Calculated properties

Compound & Space group & Case & Method & Remark & Result \\
\hline
YRuSi & No. 129 & (100) facet, film 10.4 angstroms in thickness & HISS & - & calculated VBM–CBM gap 0.0 eV \\
Ta$_5$RhPt$_4$ & No. 123 & V$_\text{Pt}^{×}$ center (site 2 of 2), supercell size: 40 atoms, reference: pure elements & PET-OMAD-S (machine-learned potential) & - & formation energy 3.4 eV \\
Mn2TiS4 & Cm & - & HSE12 & - & calculated VBM–CBM gap 0.0 eV \\
Na$_3$Tl$_2$Br$_5$ & No. 12 & (100) facet, film 12.6 angstroms in thickness & rev-vdW-DF2 & - & ionization energy 6.3 eV \\
YPd$_2$Zn$_4$ & No. 136 & (100) facet, film 11.0 angstroms in thickness & DFT-HSE06 & - & calculated VBM–CBM gap 0.0 eV \\
CrCo$_2$Zn$_2$ & No. 139 & Mn$_\text{Cr}$ center, 1 out of 5 & AM05 & - & electronic DOS in a window of about ±0.4 eV centered on the Fermi energy 0.751 states/eV per atom \\
anti-ThCr2Si2-type La$_2$BiO$_2$ & - & B$_\text{O}$ center, 10% B doping & DFT-HSE06 & - & electronic DOS in a window of about ±0.4 eV centered on the Fermi energy 0.150 states/eV per atom \\
Rh$_4$Co & No. 87 & (110) facet, film 8.3 angstroms in thickness & r2SCAN+rVV10 & - & net magnetic moment μ 1.1 μB/atom \\
Pt4NiCuAl9 & P1 & neutral Al vacancy (site 5 of 9), 45-atom cell & DFT-HSE06 & - & electronic DOS in a window of about ±0.4 eV centered on the Fermi energy 0.377 states/eV per atom \\
MgInAlO$_4$ & No. 8 & V$_\text{Al}^{×}$ center (4-fold site), 28-atom host supercell & rev-vdW-DF2 & - & calculated largest gap near E$_F$ 2.430 eV; calculated energy separation between the highest filled and lowest empty states 0.000 eV \\
Mo3SnS7Te & P3m1 & Sc substituting for Mo (site 1 of 3), 1 in 9 & SevenNet-0 (machine-learned potential) & doubtful: it includes the strain energy of another functional's geometry & ΔE$_{sub}$ -0.8 eV \\
Ba$_4$CuAu$_2$ & No. 12 & - & DFT-HSE06 & doubtful: the cell and its end members may not have kept one structure & enthalpy of mixing ΔH$_{mix}$ from the C2/m end members Ba$_4$Au$_3$ and Ba$_4$Cu$_3$ -5.688 meV per atom \\
FeCo$_2$ & No. 12 & (001) facet, film 4.0 angstroms in thickness & DFT-PBEsol & - & surface energy 2.6 J/m2 \\
K$_2$MgH$_3$F & No. 71 & (010) facet, film 10.1 angstroms in thickness & r2SCAN+D4 & - & electron affinity χ 0.6 eV \\
Ca$_4$NAsTe & No. 63 & P$_\text{As}$ center, 1 out of 4 & DFT-r2SCAN & - & lattice parameter a 6.655 Å; cell length b 15.48 Å; lattice parameter c 6.664 Å; average distance from the dopant site to its 9 nearest neighbors 3.212 Å; ΔV$_{atom}$/V$_{atom}$ -0.478 % \\
Mg$_4$NiAu$_2$ & No. 166 & (10-10) facet, film 6.4 angstroms in thickness & HSEsol & - & calculated VBM–CBM gap 0.0 eV \\
Mg$_2$WPd$_9$ & No. 123 & - & v2-sregTM & - & electronic DOS in a window of about ±0.4 eV centered on the Fermi energy 0.666 states/eV per atom \\
SrCaIrPtSn4 & Amm2 & - & DFT-PBEsol & - & electronic DOS in a window of about ±0.4 eV centered on the Fermi energy 0.378 states/eV per atom; Voigt–Reuss–Hill shear modulus 34.90 GPa; E$_{Hill}$ 90.06 GPa; Γ-point frequency of the computational cell's topmost phonon branch 181.4 cm⁻¹; enthalpy of mixing ΔH$_{mix}$ from the Amm2 end members Sr$_2$IrPtSn$_4$ and Ca$_2$IrPtSn$_4$ 1.599 meV per atom; polycrystalline Poisson's ratio ν (Hill average) 0.290 \\
Ga5AlAs2Sb4 & Pm & neutral Ga vacancy (site 1 of 5), 24-atom cell, from the pure elements & PET-MAD-S 1.6 (machine-learned potential) & - & formation energy 2.5 eV \\
La3Bi7 & Cmmm & (010) surface, 13.1 Å film & DFT-HSE06 & - & vacuum work function 3.5 eV \\
ordered Mg$_{0.2}$Cd$_{0.2}$Zn$_{0.6}$Te & No. 44 & (010) facet, film 8.8 angstroms in thickness & TM & doubtful: it includes the strain energy of another functional's geometry & surface energy 0.3 J/m2 \\
TiSn2S2Se4 & P-3m1 & - & r2SCAN+D3(BJ) & - & lattice parameter a 3.689 Å; lattice parameter c 18.23 Å \\
Mn$_3$C$_2$ & No. 167 & - & DFT-PBEsol & - & mean atomic volume 9 Å³ per atom \\
MnCo$_2$Si & No. 123 & Al$_\text{Si}$ center, 1 out of 8 & MACE-MPA-0 (machine-learned potential) & - & ΔE$_{sub}$ 0.1 eV \\